1. RbPaOS2 (space group P21/m): r2SCAN+rVV10 shifted to the HSE06 gap refractive index at 589 nm (at 24° from a) 2.03, refractive index at 589 nm (at 40° from c) 2.18, refractive index at 589 nm (along b) 2.35